Ru in Fm-3m, No. 225, coherent twin boundary with (111) as the twin plane, under 3% compressive strain along the plane's normal, counting the work against that constant stress by r2SCAN meta-GGA (remark: rough) => normal displacement across the fault (positive for expansion) -0.04 Å
cleavage of the Ga–As bond by H3PO4 in water for the Ga(OH)2(H2O)-AsH2 cluster model of GaAs, 2 further explicit waters, etchant at 1 mol/L, a path on which the metal first binds the new group by ωB97M-V/SMD//B3LYP-D4 (remark: this method missed its lab check; the metal has fewer neighbors than in many solids, so may react far more easily than its film; the metal may hold too few waters; ωB97M-V's barriers on metals are below measured ones) => maximum Gibbs energy rise from the reactants or any minimum to a later transition state at 25 °C 69.9 kJ/mol, log₁₀(k_TST/s⁻¹) per bond (25 °C, [etchant] = 1 M) 0.5